RPBE//r2SCAN+rVV10 predicts that the reaction Cu(acac)2 → Cu(acac)* + acac* (dissociative adsorption) on bare W(110) (1.13 nm² cell) (remark: not checked against measurements) has an adsorption energy before reaction (negative if bound) of -1.27 eV and a reaction energy ΔE, separated reactants → product, at the most favorable site found of -1.58 eV. DFT-PBEsol predicts that the band of the rock of CH3 bonded to C (mixed with the C-C stretch of CH bonded to two C and Pt; the lower in wavenumber of 2 such; one mode per cell) at the reacting site after the step Pt(MeCp)Me3 → Pt(MeCp)Me2* + Me* on Ru(0001), with a quarter layer of O in hcp hollows (2×2) (1.0 nm² cell) (remark: such values missed their lab check in r2SCAN+rVV10; the product may have lower forms) has a harmonic frequency ω of 939 1/cm. CCSD(T)//ωB97X-D3(BJ) predicts that the gas-phase dissociative ionization e⁻ + Co(CO)(NO)(CNMe) → Co(CO)(CNMe)⁺ + NO + 2 e⁻ (CNMe: methyl isocyanide) (remark: not checked against measurements; a large triples correction) has a thermodynamic threshold energy at 0 K of 7.83 eV. DFT-r2SCAN gives La_{Al} in Al₃Ru₂ (I4/mmm, tetragonal) (the lowest of the inequivalent sites, rich limits set by the pure elements or spontaneous vacancies, ignoring other compounds) (remark: not checked against measurements) a defect formation energy of dissolved La, Ru-rich chemical potentials, bulk La reference of 2.24 eV and a defect formation energy of dissolved La, Al-rich chemical potentials, bulk La reference of 3.52 eV.